Calculated properties

| Compound | Space group | Theory | Small-sphere absorption in water over the 400–700 nm range [μm²/μm³] | Small-sphere absorption in water over the 700–1350 nm range [μm²/μm³] |
|---|---|---|---|---|
| BaPt2P2 (barium platinum phosphide) | I4/mmm | DFT-r2SCAN | 23 | 8.9 |
| VCrB | Pnma | DFT-r2SCAN | 9.3 | 3.8 |